## hexagonal CsMo$_3$S$_3$ (space group No. 176), Ru substitutional on Mo (RuMo), 1/12 substitution
PET-OMat-S+D3(BJ) (machine-learned potential) results
substitution energy E$_{sub}$: 0.83 eV

## trigonal In$_5$GaP$_2$As$_4$ (space group No. 156), neutral As-on-P antisite (AsP) (next to 4 In), 36-site supercell
HSE12s results
computed largest spacing between adjacent energy levels near the Fermi level: 0.478 eV
computed E$_{LUMO}$ − E$_{HOMO}$: 0.478 eV

## triclinic K$_2$SnSeTe (space group No. 2), P substitutional on Se (PSe), 1/6 substitution
DD-PBE0 results
computed largest spacing between adjacent energy levels near the Fermi level: 1.147 eV
computed E$_{LUMO}$ − E$_{HOMO}$: 0.000 eV

## orthorhombic SiO$_2$ (silicon dioxide) (space group No. 19), Mg substitutional on Si (MgSi) (site 2 of 2), 1/16 substitution
PBEsol results
total magnetic moment per cell: 2 Bohr magnetons
largest local magnetic moment (spin contribution): 0.307 Bohr magnetons

## ilmenite-type CuVO3 (space group R-3)
HSE06 results
computed largest spacing between adjacent energy levels near the Fermi level: 1.737 eV
computed E$_{LUMO}$ − E$_{HOMO}$: 1.737 eV

## tetragonal Sr$_2$Ir$_2$GaSi (space group No. 99), Cu substitutional on Si (CuSi), 1/4 substitution
vdW-DF2 results
near-Fermi-level density of states (DOS, window half-width ≈ 0.4 eV): 0.417 states/eV per atom

## Na4CoO4 (space group P-1), neutral Na vacancy (site 3 of 4), 36-atom cell
DD-r2SCANH results
remark: not the ground state
computed largest spacing between adjacent energy levels near the Fermi level: 1.799 eV
computed E$_{LUMO}$ − E$_{HOMO}$: 1.309 eV
total magnetic moment per cell: 21 Bohr magnetons
largest local magnetic moment (spin contribution): 3.302 Bohr magnetons

## Cs2TlCl5 (space group I4mm), (100) surface, 19.3 Å film
HSE06 results
electron affinity (EA): 4.42 eV

## Cs2BaSn2S4 (space group C2/m), (010) surface, 8.3 Å film
LDA results
electron affinity (EA): 2.30 eV

## orthorhombic V$_2$Cr$_2$GaSe$_8$ (1 1 0) (space group No. 44), 10.1 Å thin film
r²SCAN results
largest local magnetic moment (spin contribution): 2.999 Bohr magnetons

## Pb3O4 (space group P42/mbc), Nb substituting for Pb (6-fold site), 1 in 12
MS1 results
remark: doubtful: it includes the strain energy of another functional's geometry
substitution energy E$_{sub}$: -6.22 eV

## CaLaPdCu (space group F-43m), neutral Ca vacancy, 32-atom cell
HSE12s results
near-Fermi-level density of states (DOS, window half-width ≈ 0.4 eV): 0.580 states/eV per atom

## trigonal YHfB$_4$ (space group No. 164), Ti substitutional on Hf (TiHf), 1/9 substitution
HSE06 results
near-Fermi-level density of states (DOS, window half-width ≈ 0.4 eV): 0.192 states/eV per atom

## monoclinic SrWO$_4$ (strontium tungsten oxide) (space group No. 15), Pt substitutional on W (PtW), 1/4 substitution
r2SCAN+rVV10 results
total magnetic moment per cell: 2 Bohr magnetons
largest local magnetic moment (spin contribution): 0.569 Bohr magnetons

## Ni6Zn8Ga (space group R-3), (10-11) surface, 11.1 Å film
HSE06 results
computed energy band gap: 0.00 eV

## triclinic BiGaO$_3$ (space group No. 2), neutral Bi vacancy (VBi), 30-site supercell
PBEsol results
remark: doubtful: it relaxed to a cell whose proportions differ from the given one's by over 8%
total magnetic moment per cell: 3 Bohr magnetons
largest local magnetic moment (spin contribution): 0.610 Bohr magnetons

## trigonal TiSn$_3$SSe$_7$ (space group No. 156), N substitutional on Se (NSe) (site 4 of 7), 1/28 substitution
r2SCAN+rVV10 results
computed E$_{LUMO}$ − E$_{HOMO}$: 0.085 eV

## ZrRhNiIn (space group F-43m), Ag substituting for In, 1 in 8
PBEsol results
substitution energy E$_{sub}$: 0.96 eV

## rhombohedral In$_5$AlP$_6$ (space group No. 146)
r²SCAN results
electron effective mass: 0.11 m_0

## Pb6CdTe7 (space group I4/mmm), neutral Pb vacancy (site 3 of 3), 28-atom cell, from the pure elements
r²SCAN results
remark: doubtful: it includes the strain energy of another functional's geometry
defect formation energy: 2.34 eV

## tetragonal Mn$_3$Fe$_2$Pd$_2$Ni$_3$ (space group No. 99), Au substitutional on Pd (AuPd) (next to 8 Fe and 4 Pd), Au doping level: 25%
r²SCAN results
near-Fermi-level density of states (DOS, window half-width ≈ 0.4 eV): 0.534 states/eV per atom
spin polarization near E$_F$: -50.34 %
total magnetic moment per cell: 41.7 Bohr magnetons
largest local magnetic moment (spin contribution): 3.959 Bohr magnetons

## hexagonal MgO (magnesia) (space group No. 186), (11-20) slab, 6.5 Å thin film
TM results
remark: doubtful: it includes the strain energy of another functional's geometry
γ$_{surf}$: 1.57 J m-2
experiment: MgO (phase not stated): surface energy 1.2 J/m² (single crystal, 77 K, approximate mean effective surface energy to initiate cleavage, pre-cracked and tested at -196 C, double-cantilever beam cleavage)

## monoclinic TaNb$_{10}$ (0 0 1) (space group No. 12), 14.1 Å thin film
r²SCAN results
average nearest-neighbour interatomic distance: 2.758 angstrom
slab thickness between the outermost nuclei: 13.11 angstrom
shortest interatomic distance: 2.667 angstrom

## Fe2TiO5 (space group C2/c), Zr substituting for Ti, 1 in 4
PBEsol results
total magnetic moment per cell: 0.000 Bohr magnetons
largest local magnetic moment (spin contribution): 3.413 Bohr magnetons

## Np2AsP (space group P4/mmm)
PBEsol results
ρ: 12.43 g/cm3
average nearest-neighbour interatomic distance: 2.930 angstrom
average nearest-neighbor distance around As (CN = 8): 2.930 angstrom
average nearest-neighbor distance around P (CN = 8): 2.930 angstrom

## tetragonal NbMoO$_4$ (space group No. 119)
r²SCAN results
a: 3.979 angstrom
c-axis length: 8.541 angstrom

## orthorhombic ZrIBr$_2$ (space group No. 38), Te substitutional on Br (TeBr) (site 1 of 3), 1/16 substitution
PET-OMat-S+D3(BJ) (machine-learned potential) results
substitution energy E$_{sub}$: 1.39 eV

## cubic VIr$_3$ (space group No. 221), Mg substitutional on vanadium (Mg$_{V}$), 1/8 substitution
rev-vdW-DF2 results
remark: doubtful: it includes the strain energy of another functional's geometry
substitution energy E$_{sub}$: 0.73 eV

## L12 TiRh$_3$, Au substitutional on Rh (AuRh), 1/24 substitution
PET-OMat-S (machine-learned potential) results
substitution energy E$_{sub}$: 0.32 eV

## orthorhombic Au$_3$Cu$_2$In (0 1 0) (space group No. 65), 19.4 Å thin film
r²SCAN results
average nearest-neighbour interatomic distance: 2.669 angstrom
slab thickness between the outermost nuclei: 17.97 angstrom
shortest interatomic distance: 2.592 angstrom

## Co2FeAl (space group Fm-3m), Ag substituting for Co, 1 in 16
HSE06 results
near-Fermi-level density of states (DOS, window half-width ≈ 0.4 eV): 0.195 states/eV per atom
spin polarization near E$_F$: 39.51 %
total magnetic moment per cell: 42 Bohr magnetons
largest local magnetic moment (spin contribution): 3.215 Bohr magnetons

## Rb2NaRhCl6 (space group P-3m1), (10-10) surface, 18.0 Å film
mBEEF results
remark: doubtful: it includes the strain energy of another functional's geometry
γ$_{surf}$: 0.14 J m-2